Calculated properties

formula & symmetry & case & theory & calculated bandgap energy [eV] \\
\hline
ZnCdSeTe & Cc, No. 9 & - & HSE06 & 1.68 \\
Ni$_2$Fe$_7$ & - & (0001)-cut slab, ~7 Å thick ({111} of the parent cubic lattice) & HISS & 0.00 \\
Pb3SnS2Se2 & P4/mmm & (110) surface, 11.9 Å film & PBEsol & 0.86 \\
ThNiPb & F-43m & - & TM & 0.29 \\
Ti3FeRu5Si3 & Imm2 & - & PBEsol & 0.00 \\
ZnNa$_2$SiSe$_4$ & I$\bar{4}$, No. 82 & - & HISS & 3.69 \\
LaLi$_3$As$_2$ & - & (10$\bar{1}$0)-cut slab, ~11 Å thick & PBEsol & 0.26 \\
V$_2$Ta$_2$CN$_3$ & P3m1, No. 156 & (11$\bar{2}$0)-oriented surface, thickness t = 4.7 Å & r2SCAN & 0.00 \\